DFT results

compound  space group  system  method  remark  result
SnSi5CGe5  Pmm2  neutral Si-on-Sn antisite, 48-atom cell  r2SCAN  -  average outward displacement of the defect's nearest neighbors -0.181 Å; maximum host-atom displacement 0.187 Å
MoRh2  Pnma  -  r²SCAN+rVV10  -  electronic DOS in a window of about ±0.4 eV centered on the Fermi energy 0.641 states/eV per atom
copper gallium aluminum oxide CuGa3Al2O8  Imm2  S_O (next to 2 Al and 2 Ga), 1/16 substitution  r2SCAN  -  ΔE_sub 3.71 eV
Cu2HgGeS2Te2  Fmm2  Mg substituting for Cu, 1 in 8  PBEsol  -  electronic DOS in a window of about ±0.4 eV centered on the Fermi energy 0.163 states/eV per atom
211 MAX phase Ta2AlC  -  -  OFR2  -  electronic DOS in a window of about ±0.4 eV centered on the Fermi energy 0.321 states/eV per atom
copper silver sulfide  Pnma  (100) facet, thickness t = 11.9 Å  r²SCAN+D3(BJ)-ATM  -  specific surface energy 0.85 J/m2
Ti5As2S  Pbam  P substituting for S, 1 in 4  BEEF-vdW  doubtful: it includes the strain energy of another functional's geometry  ΔE_sub 0.19 eV
molybdenum tungsten antimonide MoWSb3  Cm  -  SOGGA  -  E_f 0.07 eV per atom